With vdW-DF2, we obtain for HfZrGa2 (space group No. 14) (remark: doubtful: it includes the strain energy of another functional's geometry) a heat of formation of -0.34 eV per atom.
With HSE06, we obtain for YGaH6 (space group Fm-3m) a heat of formation of 0.00 eV per atom.
With r²SCAN+rVV10, we obtain for Pd2Se3 (space group R-3m) a heat of formation of -0.28 eV per atom.
With PET-OMat-S (machine-learned potential), we obtain for Ni6Ag2Sn4BiSb (space group P1) a heat of formation of -0.11 eV per atom.
Calculations on IrNi3Si2 (space group No. 187) with RPA@r²SCAN yield a heat of formation of -0.36 eV per atom.
Calculations on LaHgGa2Al4 (space group No. 123) with PBEsol+D3 yield a heat of formation of -0.25 eV per atom.
Calculations on MgB2GeO6 (space group No. 148) with TPSS yield a heat of formation of -2.33 eV per atom.
With PET-OMat-S (machine-learned potential), we obtain for Nb2Ni7 (space group No. 12) a heat of formation of -0.26 eV per atom.